The (100) surface of Al2 La1 Pd1 Pt1 [P4/nmm] (6.5-Å-thick slab) was studied in HSE06, where its WF equals 3.74 eV.
A neutral Se vacancy (next to 1 Sb and 2 Ti) in a sheet of TiSbSe4 (36-atom cell) was studied in r2SCAN, where its WF equals 5.57 eV.
The (11-20) surface of Ca1 Hg2 [P6/mmm] (9.8-Å-thick slab) was studied in r²SCAN+D3(BJ)-ATM+SOC, where its WF equals 3.93 eV.
Within PBEsol, the (110) surface of Al1 Zn3 Zr4 [P4/mmm] (6.5-Å-thick slab) is found to have a WF of 3.79 eV.
The (110) surface of Ge3 Se4 [C2/m] (14.3-Å-thick slab) was studied in OFR2, where its WF equals 4.96 eV.
Within WC, the (101) surface of bct Sn [I4/mmm] (7.7-Å-thick slab) is found to have a WF of 3.90 eV. In experiments on Sn (phase not stated), the work function is 4.42 eV (polycrystal, less well substantiated, contact potential difference).
A (100)-cut slab of Al1 Pt2 (thickness ≈ 11 Å, Pd substituted for the outermost Pt) was studied in HISS, where its WF equals 4.40 eV.
Within PBEsol, a (001)-cut slab of Ag3 Au4 La2 (thickness t ≈ 7 Å (ordered-cell indices)) (remark: doubtful) is found to have a WF of 3.89 eV.
The (100) surface of Mn1 Pt2 Zr1 [I4/mmm] (10.0-Å-thick slab) was studied in HSE06, where its WF equals 4.12 eV.
The (010) surface of Hf3 Mo2 Pd1 [Cmmm] (6.9-Å-thick slab) was studied in TM, where its WF equals 4.58 eV.
The (11-20) surface of Au2 Mg1 Sc1 [P6_3/mmc] (11.3-Å-thick slab) was studied in optPBE-vdW, where its WF equals 4.11 eV.
Within LDA+SOC, the (001) surface of Co3PtNi2 [I41/amd] (5.3 Å film) is found to have a WF of 5.07 eV.